{"formula": "ReSSe", "sg": "P-6m2", "xc": "PBE+D3(BJ)", "N(E) within ~0.4 eV of EF [states/eV per atom]": 0.708}
{"formula": "GaAl3As4", "sg": "P-3m1", "xc": "DFT (PBEsol)", "calculated band gap Eg [eV]": 0.00, "measured": "Ga0.25Al0.75As (alloy, F-43m): band gap = 2.0 eV (300 K, indirect, Schottky barrier photoresponse)"}
{"formula": "PdNiSi2", "sg": "Pmn21", "case": "under biaxial strain of -1.2% in the (010) plane", "xc": "DFT (PBEsol)", "maximum first-shell Ni–neighbour separation r_max [Å]": 2.836, "strain component in the direction normal to (010) [%]": 1.162}
{"formula": "IrVO4", "sg": "P-421m", "xc": "LDA+U", "remark": "doubtful: the gap is so narrow that the bands may be crossed or inverted", "calculated band gap Eg [eV]": 0.14}
{"formula": "Hf3TaSe8", "case": "free-standing 2D crystal", "xc": "r2SCAN meta-GGA", "work function φ [eV]": 4.97}
{"formula": "ordered GaAs0.5Sb0.5", "sg": "P-4m2", "case": "under an applied pressure of 3 GPa", "xc": "DFT (PBE)", "calculated band gap Eg [eV]": 0.00, "measured": "GaAs0.5Sb0.5 (alloy, F-43m) at ambient pressure: band gap = 0.81 eV"}
{"formula": "PbBi2Se4", "case": "free-standing 2D crystal", "xc": "SCAN", "hole effective mass mh* harmonically averaged over directions [m_0]": 0.302}
{"formula": "GeSi2O6", "sg": "C222", "case": "under biaxial strain of +3.6% in the (100) plane", "xc": "HSE06@PBE", "calculated lowest direct bandgap [eV]": 6.251}
{"formula": "HfZrGe2O8", "sg": "I-4", "case": "+0.8% biaxial strain in the (001) plane", "xc": "DFT (PBEsol)", "effective mass of electrons [m_0]": 0.77}
{"formula": "Mg3SeTe2", "sg": "P3m1", "xc": "DFT (PBE)", "remark": "without LO-TO splitting", "maximum zone-center phonon frequency (no LO-TO splitting) [cm⁻¹]": 292}
{"formula": "ordered AlTe0.25Se0.5S0.25", "sg": "P3m1", "xc": "PBE+D3(BJ)", "average volume per atom [Å³ per atom]": 25.1}
{"formula": "hcp Fe", "sg": "P63/mmc", "xc": "SevenNet-0 (machine-learned potential)", "lowest ω_opt(Γ) (< 0 if imaginary) [cm⁻¹]": 141.1}
{"formula": "TiSn2Si3O12", "sg": "P2", "xc": "DFT (PBEsol)", "effective mass of electrons [m_0]": 0.84}
{"formula": "TiMoN2", "sg": "P4/mmm", "xc": "DFT-LDA", "remark": "without LO-TO splitting", "maximum zone-center phonon frequency (no LO-TO splitting) [cm⁻¹]": 542}
{"formula": "NdMn2Fe2Zn2", "sg": "Pmn21", "xc": "DFT (PBE)", "E_f [eV atom⁻¹]": 0.08}
{"formula": "Ba3Ti2SnO9", "sg": "Cmmm", "xc": "WC", "calculated band gap Eg [eV]": 2.29}